Simulation summary

Within HSE06 hybrid DFT, ⅔ N + ⅓ CH3 on the C face of 3C-SiC(111) at +0.8% strain is found to have an ionisation energy of 5.63 eV and an electron affinity of 3.45 eV.